Simulation summary

Within hybrid DFT (HSE06), a neutral Ru-on-Pt antisite (site 1 of 5) in RuPt14Pd (P4/mmm) (32-atom cell, from the pure elements) (remark: doubtful: it includes the strain energy of another functional's geometry) is found to have a formation enthalpy of 0.12 eV.

A neutral vacant bismuth site in tetragonal Pd3Au4Bi (I4/mmm, No. 139) (32-atom supercell, referenced to the pure elements) was studied in SOGGA (remark: doubtful: it includes the strain energy of another functional's geometry), where its formation enthalpy equals 2.20 eV.

Within hybrid DFT (HSE06), a neutral Cl vacancy in Ca2NiTe4O10Cl2 (P-1) (38-atom cell, from the pure elements) is found to have a formation enthalpy of 3.05 eV.

Neutral yttrium on the iridium site (4-fold site) in cubic Y4Ir7Ge6 (Im-3m, No. 229) (34-atom supercell, referenced to the pure elements) was studied in hybrid DFT (HSE06) (remark: doubtful: it includes the strain energy of another functional's geometry), where its formation enthalpy equals 2.44 eV.

A neutral vacant nickel site (13-fold site) in tetragonal Ni6In2N (P4/mmm, No. 123) (36-atom supercell, referenced to the pure elements) was studied in MS-B86bl (remark: doubtful: it includes the strain energy of another functional's geometry), where its formation enthalpy equals 0.61 eV.

Within DFT (PBEsol), a neutral vacant nickel site in orthorhombic Co5NiCu2 (Pmm2, No. 25) (32-atom supercell, referenced to the pure elements) is found to have a formation enthalpy of 1.68 eV.

Within PET-OMat-S (machine-learned potential), a neutral La-on-Ni antisite in LaIr3Ni2 (P6/mmm) (36-atom cell, from the pure elements) is found to have a formation enthalpy of 1.66 eV.

A neutral vacant titanium site in trigonal Ti6N (P-31m, No. 162) (28-atom supercell, N-rich conditions) was studied in DFT-LDA (remark: doubtful: it includes the strain energy of another functional's geometry), where its formation enthalpy equals 2.55 eV.

Within hybrid DFT (HSE06), neutral gallium on the indium site in tetragonal MgInGaTe4 (I-4, No. 82) (35-atom supercell, referenced to the pure elements) is found to have a formation enthalpy of 0.08 eV.

A neutral vacant platinum site (site 3 of 7) in monoclinic Pt11In5 (P2/m, No. 10) (32-atom supercell, Pt-rich conditions) was studied in DFT (r2SCAN), where its formation enthalpy equals 1.01 eV.

Within r²SCAN+SOC, a neutral vacant zirconium site (site 1 of 3) in trigonal ordered Hf1.5Zr1.5CN2 (P3m1, No. 156) (36-atom supercell, referenced to the pure elements) (remark: doubtful: it includes the strain energy of another functional's geometry) is found to have a formation enthalpy of 5.16 eV.

A neutral vacant oxygen site (site 3 of 4) in monoclinic Lu2ZnO4 (C2/m, No. 12) (28-atom supercell, referenced to the pure elements) was studied in DFT (PBEsol), where its formation enthalpy equals 4.51 eV.